Computed values

According to r2SCAN, tetragonal Sn3Pd4Mg (I4/mmm, No. 139) (remark: metallic, and in good metals electrons carry most of the heat) has a ratio of bulk modulus to shear modulus of 4.78, a longitudinal wave velocity of 3.99 km/s, a vt of 1.62 km/s, an average sound speed v_avg of 1.83 km/s, a θ_Debye of 209 K and a theoretical minimum κL of 0.59 W m⁻¹ K⁻¹.

At the r2SCAN level, monoclinic Sn2PdSr2 (C2/m, No. 12) (remark: metallic, and in good metals electrons carry most of the heat) shows a ratio of bulk modulus to shear modulus of 2.02, a longitudinal wave velocity of 3.68 km/s, a vt of 2.01 km/s, an average sound speed v_avg of 2.24 km/s, a θ_Debye of 217 K and a theoretical minimum κL of 0.45 W m⁻¹ K⁻¹.

According to r2SCAN+rVV10, rhombohedral tin disulfide (SnS2) (R-3m, No. 166) has a ratio of bulk modulus to shear modulus of 1.55, a longitudinal wave velocity of 3.89 km/s, a vt of 2.29 km/s, an average sound speed v_avg of 2.54 km/s, a θ_Debye of 265 K and a theoretical minimum κL of 0.58 W m⁻¹ K⁻¹.

According to r2SCAN, orthorhombic CuPd3Ti (Cmcm, No. 63) (remark: metallic, and in good metals electrons carry most of the heat) has a ratio of bulk modulus to shear modulus of 2.57, a longitudinal wave velocity of 5.24 km/s, a vt of 2.65 km/s, an average sound speed v_avg of 2.97 km/s, a θ_Debye of 365 K and a theoretical minimum κL of 1.0 W m⁻¹ K⁻¹.

At the r2SCAN+rVV10 level, Cs2NaBiCl6 (Fm-3m) shows a ratio of bulk modulus to shear modulus of 1.82, a longitudinal wave velocity of 3.29 km/s, a vt of 1.85 km/s, an average sound speed v_avg of 2.06 km/s, a θ_Debye of 195 K and a theoretical minimum κL of 0.39 W m⁻¹ K⁻¹.

At the r2SCAN level, Ca3Mg4 (I4/mmm) (remark: metallic, and in good metals electrons carry most of the heat) shows a ratio of bulk modulus to shear modulus of 1.50, a longitudinal wave velocity of 5.50 km/s, a vt of 3.27 km/s, an average sound speed v_avg of 3.62 km/s, a θ_Debye of 346 K and a theoretical minimum κL of 0.69 W m⁻¹ K⁻¹.

At the r2SCAN level, orthorhombic Zn5MnSc6 (Immm, No. 71) (remark: metallic, and in good metals electrons carry most of the heat) shows a ratio of bulk modulus to shear modulus of 1.76, a longitudinal wave velocity of 5.31 km/s, a vt of 3.02 km/s, an average sound speed v_avg of 3.36 km/s, a θ_Debye of 376 K and a theoretical minimum κL of 0.90 W m⁻¹ K⁻¹.

According to r2SCAN+U, triclinic V6Cu7O19 (P-1, No. 2) has a ratio of bulk modulus to shear modulus of 4.04, a longitudinal wave velocity of 6.22 km/s, a vt of 2.68 km/s, an average sound speed v_avg of 3.03 km/s, a θ_Debye of 412 K and a theoretical minimum κL of 1.3 W m⁻¹ K⁻¹.